Calculated properties

Crystal & Space group & Method & Remark & Formation energy from the elements [eV atom⁻¹] \\
\hline
TiCoGe & Pnma & MS0 & doubtful: it includes the strain energy of another functional's geometry & -0.68 \\